First-principles data

Formula, Case, Theory, Remark, Segregation energy relative to a substitutional site in bulk RhAl (negative = favorable segregation) [eV]
Rh-substituting Cl at the [001] symmetric tilt Σ5 (310) grain boundary in CsCl-type RhAl, "solute on the Rh site 0.8 Å away from the interface plane, boundary area of 0.84 nm² per solute atom", r²SCAN, not checked against measurements, -2.57